crystal; symmetry; functional; result
Ba₂Au₃In₄Bi; P4̄m2; r2SCAN; "interband ε2 (3 eV) 12; interband ε2 (5 eV) 5.6"
Li₄ZnSe₃; Cc; r2SCAN shifted to the HSE06 gap; "onset of direct absorption at 1 per μm 3.06 eV; calculated onset above band gap 0.11 eV; onset of direct absorption at 10 per μm 3.84 eV; direct absorption at 589 nm 0.00 per μm; efficiency of an ideal solar cell 0.5 μm thick by direct absorption 4.1 %"
Na₄NpO₄(OH)₃·2H₂O; P1̄; r2SCAN shifted to the HSE06 gap; "onset of direct absorption at 1 per μm 4.38 eV; calculated onset above band gap 0.79 eV; onset of direct absorption at 10 per μm 4.73 eV; direct absorption at 589 nm 0.00 per μm; efficiency of an ideal solar cell 0.5 μm thick by direct absorption 0.2 %"
Ca3Pd6Sn5; Pmmn; r2SCAN; "plasma frequency 3.46 eV; rms Fermi velocity 4.71 ×10⁵ m/s; resistivity times mean free path 21.2 ×10⁻¹⁶ Ω m²; lowest plasma frequency 2.63 eV; highest plasma frequency 4.59 eV; resistivity times mean free path along best axis 13.2 ×10⁻¹⁶ Ω m²"